Formula & Symmetry & System & Theory & Remark & Result \\
\hline
Li+P co-substituted AlN in the zinc blende structure (cation site fractions: Li 4.17%, P 4.17%) & - & zero stress, one Al$_{44}$Li$_{2}$P$_{2}$N$_{48}$ special quasirandom structure (SQS) & r²SCAN+rVV10 & - & effective coordination number of nitrogen 3.8; mean N bond length 1.871 Å \\
CH$_{3}$CH(CH$_{3}$)OH* on cod-precovered Ru(0001) (1.3 cod/nm²) & - & 1.59 nm² cell, cod: 1,5-cyclooctadiene & rev-vdW-DF2 & - & q$_{Bader}$(ads) -0.04 e; ΔWF on adsorption -0.28 eV; top harmonic vibrational frequency of the adsorbed species 3359 1/cm \\
corundum (Al$_{2}$O$_{3}$) & - & substitutional Si impurity at the Al site neighboring a substitutional Y impurity at the Al site, net charge -1 e & r2SCAN meta-GGA & - & ⟨q$_{Bader}$⟩ over 3 O atoms at 2.0 Å from the defect centre -1.58 e; ⟨q$_{Bader}$⟩ over 3 O atoms at 2.6 Å from the defect centre -1.69 e; ⟨q$_{Bader}$⟩ over 2 Al atoms at 2.9 Å from the defect centre 2.51 e; ⟨q$_{Bader}$⟩ over 3 Al atoms at 3.1 Å from the defect centre 2.50 e; ⟨q$_{Bader}$⟩ over 3 O atoms at 3.1 Å from the defect centre -1.63 e \\
NiSi$_{2}$ by thermal atomic layer deposition, Ni(EtCp)2, SiH$_{3}$Cl (AB sequence), on Si-terminated NiSi$_{2}$(111) & - & doses: 10 Pa for 2 s then 100 Pa for 10 s, with 5 s purges & a mean-field microkinetic model on optB88-vdW//rev-vdW-DF2 (worse than guessing on published processes) & this model missed its lab check; growth from the precursor alone may be false; the model has no sink for the precursor's carbon, so any that stays limits growth; saturation is unsure, as dense layers rebuild the surface; unlimited, CVD-like growth from an endless supply of gas, off the film's composition, with solid C favoured & net growth per cycle (GPC) of Ni at 300 °C 200 atoms/nm²; net growth per cycle (GPC) of Si at 300 °C 2.3 atoms/nm² \\
amorphous In-Ga-Zn-O (In:Ga:Zn = 3:1:1) & - & O atom (bonded to 3 In; 3.91 Å from the defect) at an O vacancy (charge +2; the missing O was bonded to 2 In and 2 Zn; nearest metals Zn at 2.1 Å, In at 2.2 Å, In at 2.4 Å, Zn at 3.1 Å and In at 3.8 Å) & LAK on r²SCAN geometries & such values missed their lab check; a learned potential made the glass & ¹⁷O quadrupolar coupling constant C_Q 4.57 MHz \\
the reaction Si3H8* → SiH3SiH2* + SiH3* on Si-terminated NbSi2(10-12) precovered with 7.8 CH3O per nm² & - & 1.53 nm² cell & RPBE//rev-vdW-DF2 & the surface itself rearranges; an adsorbed state may be short-lived; it may split as it lands; only an estimate, as no saddle converged; the reactant is unbound in this method, so this means little & activation energy from the adsorbed reactant 2.75 eV \\
gas-phase proton-transfer reaction RuHF$_{4}$ + H$_{2}$ → RuH$_{2}$F$_{3}$ + HF & - & - & ωB97X-D3(BJ) & spin-contaminated & entropy of activation at 298 K and 1 bar (doublet pathway, from separated reactants) -105.3 J/(mol K); zero-point energy of the doublet transition state relative to the separated reactants 9.1 kJ mol⁻¹ \\
wurtzite AlN & P63mc & Ca on Al's site next to Si on Al's site, charge +1, spin 1/2, about C1 symmetry, nucleus: N with 4 Al at 1.86 to 1.90 Å, 2.79 Å from the atom with the most spin & PBEsol on HSE06 geometries & - & ¹⁴N isotropic hyperfine coupling constant 2.00 MHz; dipolar hyperfine coupling T of ¹⁴N (A∥ = A$_{iso}$ + 2T) 3.48 MHz; C$_{Q}$(¹⁴N) 0.11 MHz; ∫(ρ↑ − ρ↓) dV over the atom's Voronoi cell 0.065 electrons \\
polar orthorhombic HfO$_{2}$ & Pca2$_{1}$, #29 & substitutional Sc impurity at the Hf site neighboring H in an interstitial position, charge -1, spin 1/2, about C1 symmetry, nucleus: Hf with 7 O at 2.05 to 2.22 Å, 4.68 Å from the atom with the most spin & DD-PBE0 on HSE06 geometries & hardly checked against measurements for such a metal; this charge is never the stable one; the electron may be partly the host's own; the orbital term is left out, and may be large; the isotropic part lacks core polarization & isotropic hyperfine coupling constant of ¹⁷⁷Hf 32.6 MHz; axial part (A∥ − A$_{iso}$)/2 of the ¹⁷⁷Hf hyperfine tensor 0.90 MHz \\
bare Al(111) & - & O atom (in O3Ru; bonded to Ru, and to 2 Al of the surface; one of 2 alike) of reacted RuO4 (split into O3Ru (on Al) and O (on Al)), coverage 0.91 per nm² & r²SCAN ΔSCF on r²SCAN+rVV10 geometries & not checked against measurements; other products may be lower & O 1s binding energy shift relative to O bonded to Ru in gas-phase RuO$_{4}$ (work function of the adsorbate-free surface added) -4.51 eV; O 1s BE shift, initial-state part (adsorbate-free surface WF added, reference: O bonded to Ru in gas-phase RuO$_{4}$) -2.11 eV; O 1s BE shift due to final-state effects, referenced to O bound to Ru in RuO$_{4}$ vapor (WF of the adsorbate-free surface added to the BE) -2.40 eV \\
fcc Cu Σ5(310)[001] symmetric tilt grain boundary with substitutional W & - & 0.20 nm² of boundary per W atom, tensile test along the boundary normal at T = 0 K, in-plane lattice constants held fixed, 40-site bicrystal, shortest in-plane dimension 3.6 Å, boundary separation 12 Å & RPBE & not checked against measurements & theoretical tensile strength change compared with the solute-free boundary 29.8 % \\
gas-phase dissociative electron attachment e⁻ + Sn(allyl)2 → Sn(allyl)⁻ (rearranged) + allyl & - & - & CCSD(T)//ωB97X-D3(BJ) & not checked against measurements & reaction threshold energy from thermochemistry at 0 K 1.14 eV \\